rev-vdW-DF2 predicts that the reaction Ru(acac)2(CO)2(g) + SiH3CH3(g) → RuSi(s) + 7/5 CH2CCCCH2(g) + 6 CO(g) + 36/5 H2(g) (acac: acetylacetonate) (remark: this method missed its lab check, putting depositions too far uphill) has a reaction energy without zero-point or thermal corrections of 13.27 eV, a reaction Gibbs energy at 200 °C with all gaseous species at partial pressures of 1 bar of 2.96 eV, a reaction Gibbs energy at 300 °C with all gaseous species at partial pressures of 1 bar of 1.19 eV and a reaction Gibbs energy at 400 °C with all gaseous species at partial pressures of 1 bar of -0.59 eV.
RPBE//rev-vdW-DF2 gives the reaction Ir(C2H4)2Cp(g) + 2 Al(C2H5)3(g) → IrAl(s) + Al(C2H5)2Cp(g) + 5 C2H4(g) + C2H6(g) + H2(g) (remark: this method missed its lab check, putting depositions too far uphill) a reaction energy without zero-point or thermal corrections of -0.75 eV, a reaction Gibbs energy at 200 °C with all gaseous species at partial pressures of 1 bar of -4.35 eV, a reaction Gibbs energy at 300 °C with all gaseous species at partial pressures of 1 bar of -5.01 eV and a reaction Gibbs energy at 400 °C with all gaseous species at partial pressures of 1 bar of -5.66 eV.
rev-vdW-DF2 predicts that the reaction 16 TiAl(s) + TiCpCl3(g) → 8 TiAl2(s) + 3/2 TiCl2(s) + 5/2 TiH2(s) + 5 TiC(s) (remark: this method missed its lab check, putting depositions too far uphill) has a reaction energy without zero-point or thermal corrections of -11.96 eV, a reaction Gibbs energy at 200 °C with all gaseous species at partial pressures of 1 bar of -10.65 eV, a reaction Gibbs energy at 300 °C with all gaseous species at partial pressures of 1 bar of -10.29 eV and a reaction Gibbs energy at 400 °C with all gaseous species at partial pressures of 1 bar of -9.93 eV.
RPBE//rev-vdW-DF2 predicts that the reaction Rh(EtCp)(chd)(g) + 9/4 CH3OH(g) → Rh(s) + 13/2 C2H4(g) + 9/4 CO(g) (chd: 1,3-cyclohexadiene) (remark: this method missed its lab check, putting depositions too far uphill) has a reaction energy without zero-point or thermal corrections of 3.53 eV, a reaction Gibbs energy at 200 °C with all gaseous species at partial pressures of 1 bar of -1.42 eV, a reaction Gibbs energy at 300 °C with all gaseous species at partial pressures of 1 bar of -2.33 eV and a reaction Gibbs energy at 400 °C with all gaseous species at partial pressures of 1 bar of -3.23 eV.